DFT results

Crystal  Space group  System  Method  Result
ZnCo₂HfO₆  C2/m, monoclinic  -  r2SCAN+U  mass density 6.25 g/cm^3; signed distance to the hull of all other phases (positive above) 295 meV per atom
HfZr₃C₂  R3̄m, rhombohedral  -  DFT (r2SCAN)  mass density 7.66 g/cm^3; signed distance to the hull of all other phases (positive above) 6 meV per atom; cohesive energy E_c 7.19 eV/atom; electronic DOS g(E_F) 0.30 per eV per atom
K₂Zn₇Po₄  P1̄, triclinic  non-spin-polarized  DFT (r2SCAN)  mass density 5.95 g/cm^3; cohesive energy E_c 1.90 eV/atom
LiCoTe  F4̄3m, cubic  -  DFT (r2SCAN)  mass density 5.32 g/cm^3; signed distance to the hull of all other phases (positive above) 323 meV per atom; cohesive energy E_c 3.17 eV/atom; electronic DOS g(E_F) 0.11 per eV per atom
Ca₃CuOsO₆  R3̄c, rhombohedral  -  DFT (r2SCAN)  mass density 5.78 g/cm^3; signed distance to the hull of all other phases (positive above) 66 meV per atom; cohesive energy E_c 5.43 eV/atom
SnGe₂Si  Pca2₁, orthorhombic  -  DFT (r2SCAN)  mass density 4.92 g/cm^3; signed distance to the hull of all other phases (positive above) 43 meV per atom; cohesive energy E_c 3.88 eV/atom
MnAlSi2  Cmcm  -  DFT (r2SCAN)  mass density 4.47 g/cm^3; signed distance to the hull of all other phases (positive above) 292 meV per atom; cohesive energy E_c 3.99 eV/atom; electronic DOS g(E_F) 0.16 per eV per atom
ZrO(SeO₃)  P2₁/c, monoclinic  non-spin-polarized  r2SCAN+rVV10  mass density 4.27 g/cm^3; cohesive energy E_c 5.49 eV/atom
ErFeZn₂  P3̄m1, trigonal  -  DFT (r2SCAN)  mass density 8.48 g/cm^3; signed distance to the hull of all other phases (positive above) 51 meV per atom; electronic DOS g(E_F) 0.62 per eV per atom
Cs₄Au₃Sn  I4̄3m, cubic  -  DFT (r2SCAN)  mass density 5.37 g/cm^3; signed distance to the hull of all other phases (positive above) 52 meV per atom; cohesive energy E_c 2.35 eV/atom
InGe₃N₃  P3̄, trigonal  -  DFT (r2SCAN)  mass density 5.59 g/cm^3; signed distance to the hull of all other phases (positive above) 172 meV per atom; cohesive energy E_c 4.01 eV/atom; electronic DOS g(E_F) 0.12 per eV per atom
ScRh₃O₆  P2/c, monoclinic  non-spin-polarized  DFT (r2SCAN)  mass density 6.89 g/cm^3; cohesive energy E_c 5.36 eV/atom